1. clean Co(0001), reaction Ru(tmm)(CO)3 → Ru(tmm)(CO)2* + CO* (Ru(tmm)(CO)3 = tricarbonyl(trimethylenemethane)ruthenium), 0.84 nm² cell, gas at 10 Pa: transition-state theory on r²SCAN+rVV10 (remark: this method missed its lab check on sticking probabilities; the adsorbed molecule has a nearly broken bond) log10 of the first-order pre-exponential factor for reaction of the adsorbed species in s⁻¹ at 250 °C 13.5, log10(k/s⁻¹) from the adsorbed state at 250 °C 10.5
2. Ga-Zn-O in the amorphous phase (Ga:Zn at. ratio 1:2), Ga atom (neighbours O at 1.89, 1.96, 1.98 and 2.08 Å; H at 1.63 Å; nearest metal Ga at 2.96 Å; 1.63 Å from the defect) at an O vacancy holding one H (charge -1; as H on metal; the missing O was bonded to 1 Ga and 3 Zn; nearest metals Zn at 1.5 Å, Zn at 1.6 Å, Zn at 1.8 Å, Zn at 2.0 Å and Zn at 3.3 Å): HSE06 ΔSCF on r²SCAN geometries (remark: not checked against measurements; a learned potential made the glass; metals trap two of the electrons, and in HSE06 such forms are almost never as stable as charge +1; without the cell's charged background, about 0.2 eV higher per unit of positive charge) XPS chemical shift ΔEb of the Ga 2p level relative to its mean in the defect-free film 0.02 eV
3. amorphous In-Ga-Zn oxide (In:Ga:Zn = 1:4:1), O atom (bonded to 1 In and 1 Ga at 1.80 to 2.03 Å), defect-free, quenched sample 2: HSE06 on r²SCAN geometries (remark: such values missed their lab check; a learned potential made the glass) ¹⁷O quadrupole coupling constant (C_Q) 5.40 MHz
4. one Si atom on free-standing graphene with a divacancy, at the transition state for passing through: r²SCAN+rVV10 frozen-sheet ν̃_harm of the highest guest mode 388 cm^-1, 2nd largest harmonic wavenumber from the guest-only partial Hessian (sheet frozen) 284 cm^-1, harmonic wavenumber of the guest with the sheet held still (3rd highest mode, negative if imaginary) -119 cm-1
5. 180° domain wall on the (11-20) plane in wurtzite Al0.917Mg0.042Hf0.042N, the armchair inversion boundary, one random arrangement of 240 sites: r²SCAN+rVV10 a-axis lattice constant of the single-domain state 3.134 angstrom, single-domain lattice parameter c 4.996 angstrom
6. Nb4B3C2 in Cmcm, No. 63, r2SCAN structure, axes c < a < b: LAK + Boltzmann transport with a constant mean free path (remark: the same calculation in r2SCAN missed its lab check; so anisotropic that a polycrystal's value can lie far from the mean) ordinary Hall coefficient R0 at 295 K in a weak field parallel to a (negative for electron-like carriers) -5.23 ×10⁻¹⁰ m³/C, normal Hall coefficient at 295 K (low field along b, negative for n-type conduction) -5.74 ×10⁻¹⁰ m³/C, normal Hall coefficient at 295 K in a weak magnetic field parallel to c (negative for n-type conduction) -4.99 ×10⁻¹⁰ m³/C, direction-averaged ordinary low-field Hall coefficient RH at 295 K (negative for electrons) -5.32 ×10⁻¹⁰ m³/C
7. polar o-phase (Pca21) HfO2 (001) film with 6 layers of metal ions and vacuum on both sides, polar axis c, 1×2 cell, with 2 × (OH⁻ added on the positive face and H⁺ added on the negative face), doped with 1 Si for Hf per 52 Å² cell, dopants in the outermost cation layer at the polarization's positive face: LDA on r²SCAN+rVV10 geometries (remark: not checked against measurements) Si solution energy E_sol (α-cristobalite as source, monoclinic HfO2 as by-product) -0.151 eV per Si
8. bare a-InGaZnO4 surface, surface Ga atom (bonded to 4 O, and to N of the adsorbate; 2.0 Å below the adsorbate-free surface's top heavy atom) beside intact adsorbed Zr(NMe2)4, coverage 0.86 per nm²: r²SCAN on r²SCAN+rVV10 geometries (remark: one small patch, and a learned potential made the glass; partly dissociated, with a bond stretched by over 18%) ground-state QTAIM charge of Ga 1.90 e, Bader charge on core-ionised Ga, counting the hole's positive charge 2.27 e
9. gaseous CHCCHO: PBE0-D3(BJ) shortest C-H interatomic distance 1.060 angstrom, maximum C-H bond length 1.10 angstrom, smallest C-C internuclear separation 1.200 angstrom, largest C-C bond distance 1.44 angstrom, distance between bonded C and O atoms 1.20 angstrom
10. TiN(001)–amorphous HfO2–TiN(001) junction, N atom (bonded to 1 Al at 2.06 Å and 4 Ti at 2.08 to 2.16 Å; bonded to the added Al; in the electrode's outer plane) at Al on Ti's site (0.3 Å outside the electrode's outer plane) in a stack: PBEsol ΔSCF on r²SCAN geometries (remark: atoms' shifts narrowly missed their lab check; one small model of the interface; the stack has a lower, rebuilt form) N 1s CEBE (zero at EF, scale calibrated to one measured line) 396.70 eV, EB(N 1s) − mean EB(N 1s, defect-free electrode interior) -0.66 eV, initial-state contribution to the N 1s core-level shift relative to the mean line position inside the electrode without the defect -0.62 eV, final-state (FS) part of the nitrogen 1s photoemission shift from the average line inside the electrode before the defect is introduced -0.04 eV
11. m-hafnium oxide, nickel dopant on a hafnium site (NiHf), charge +2, spin 1, about C1 symmetry, nucleus: Hf with 7 O at 2.01 to 2.28 Å, 4.04 Å from the atom with the most spin: PBEsol on HSE06 geometries (remark: hardly checked against measurements for such a metal; a lower, rearranged state exists; the isotropic part lacks core polarization) isotropic hyperfine coupling constant of ¹⁷⁷Hf -7.42 MHz, ¹⁷⁷Hf anisotropic hyperfine parameter b (A∥ = a + 2b) 0.05 MHz
12. TiAl (titanium aluminide) in P4/mmm, No. 123, O bound to the Al vacancy, O next to 1 Al and 4 Ti, one Ti atom moved from its own site to a site of Al, including the vacancy's formation, O taken from O2 gas, removed Al referred to the pure element: PBEsol on rescaled r²SCAN geometries (remark: not checked against measurements; run without spin, though r2SCAN would give the crystal moments) E_sol (no ZPE) -2.24 eV, solution energy with zero-point vibrational energy (ZPVE) evaluated at the r2SCAN level -2.21 eV
13. polar orthorhombic (Pca21) ZrO2 with Lu on 12.5% of the cation sites and Ta on 12.5% of the cation sites, stress-free, one quasi-random Zr24Lu4Ta4O64 cell: DFT (r2SCAN) (remark: not checked against measurements) mean high-frequency relative permittivity 5.02
14. model ruthenium native oxide, disordered RuO2 on Ru(0001), OH density 3.8 per nm², tricarbonyl(trimethylenemethane)ruthenium adsorbed on a full inhibitor layer of (dimethylamino)trimethylsilane (bound by SiMe3(NMe2) + H* → SiC3H9* + C2H7N; 2.5 per nm²), 1.57 nm² cell, gas at 10 Pa: transition-state theory on rev-vdW-DF2//r²SCAN+rVV10 (remark: not checked against measurements; its electronic state is in doubt; one patch of a glass that a learned potential made; with estimated vibrations) log10 of the equilibrium fractional coverage by the intact molecule at 250 °C, ignoring reactions -10.3
15. YAG (YAG), boron at an interstitial site (B_{i}), in the growth that favours it most, with chemical potentials relative to the elements of -0.09 eV for B: r²SCAN with HSE06 band edges (remark: a lower state may be missing; an unsure finite-size correction; not checked against measurements) energy of formation for net charge +3 with the electron chemical potential at the VBM -8.08 eV, ΔHf (EF = E_VBM + Eg/2) 1.30 eV
16. (Ga, Lu)-codoped w-AlN with Ga on 8.33% and Lu on 8.33% of cation sites, stress-free, one quasi-random Al40Ga4Lu4N48 cell: DFT (r2SCAN) (remark: not checked against measurements) a 3.163 angstrom, c lattice parameter 5.047 angstrom
17. amorphous indium gallium zinc oxide with an atomic ratio of In:Ga:Zn = 4:1:1, O atom (neighbours Ga at 1.83 Å (which has 5 O), In at 2.09 Å (6 O), In at 2.18 Å (5 O)), defect-free, quenched sample 3: LAK ΔSCF on r²SCAN geometries (remark: not checked against measurements; a learned potential made the glass) XPS chemical shift ΔEb of the O 1s level relative to its mean in the defect-free film -0.27 eV
18. the reaction Mo(C2H5)Br3* → MoBr3* + C2H5* on Mo(110): harmonic transition-state theory on optB88-vdW//rev-vdW-DF2 (remark: the same calculation in rev-vdW-DF2 missed its lab check on barriers; a lower path, on which other bonds change too, may exist; no saddle was found on the path; a reactant or product has no intact minimum; further bonds break past the saddle) base-10 logarithm of the forward reaction rate constant in s⁻¹ at 200 °C 8.7, base-10 logarithm of the forward reaction rate constant in s⁻¹ at 300 °C 9.6, base-10 logarithm of the forward reaction rate constant in s⁻¹ at 400 °C 10.2
19. dimerized Si(100)-(2×1) surface saturated with one H atom per dimer atom, reaction Mo(MeCp)(CO)2(NO) → Mo(CO)2(NO)* + MeCp* (opening one of the surface's Si-Si bonds; Mo(MeCp)(CO)2(NO) = dicarbonyl(methylcyclopentadienyl)(nitrosyl)molybdenum), 1.18 nm² cell: ωB97M-V//r²SCAN+rVV10 (remark: not checked against measurements) reaction energy to the adsorbed products, relative to the separated reactants 1.74 eV
20. pristine (010) facet of Pnma NiSi (smallest lattice constant b), In atom (in CH3In; bonded to C, and to 2 Ni and 2 Si of the surface) of reacted InMe3 (split into CH3In (on Ni and Si) and 2 × CH3 (on Si)), coverage 0.89 per nm²: RPBE ΔSCF on r²SCAN+rVV10 geometries (remark: its lab check passed, but had no case like this; the thin slab distorts; the surface is metastable, as it has a lower form; its calibration, in a metal, may not carry over; other products may be lower) indium 3d5/2 electron binding energy below the Fermi level after calibration against a single experimental peak 443.87 eV
21. the reaction Ta(CH3CH(CH2)CH3)F4* + H* → TaF4* + CH3CH(CH3)CH3* on Al-terminated Al3Ta(110): harmonic transition-state theory on RPBE//rev-vdW-DF2 log10 of the backward rate constant in site⁻¹ s⁻¹ at 300 °C and unit coverages 1.2
22. amorphous indium gallium zinc oxide with an atomic ratio of In:Ga:Zn = 1:3:6, O atom (bonded to 1 In, 1 Ga and 1 Zn; 3.44 Å from the defect) at an O vacancy holding one H (charge -1; as H on metal; the missing O was bonded to 1 In, 1 Ga and 1 Zn; nearest metals Ga at 2.1 Å, Zn at 2.3 Å, Zn at 3.1 Å, In at 3.4 Å and Zn at 3.5 Å): HSE06 on r²SCAN geometries (remark: such values missed their lab check; a learned potential made the glass; it may ionize in a larger cell; metals trap two of the electrons, and in HSE06 such forms are almost never as stable as charge +1) ¹⁷O quadrupole coupling constant (C_Q) 5.54 MHz
23. the aqueous cleavage of the Si-Ge bond of SiH2(GeH3)-GeH3 (a cluster model of SiGe) by HF2⁻ with NH4⁺, 3 further explicit waters, etchant at 1 mol/L, its parts already together, associative path: ωB97M-V/SMD//B3LYP-D4 (remark: this method missed its lab check; rough, as its top isn't a saddle; ωB97M-V's barriers for Ge and SiGe are far above those from measured etch rates) Gibbs free energy barrier at 25 °C (largest rise from the reactants or any preceding minimum) 85.8 kJ/mol, log10 k (Eyring, per bond, k in s⁻¹, 25 °C, 1 M preassociated etchant) -2.2
24. WC (tungsten carbide) in P-6m2, No. 187, nickel dopant on a tungsten site (NiW): PBEsol on r²SCAN geometries (remark: not checked against measurements) solution energy of Ni relative to bulk Ni and bulk W 3.46 eV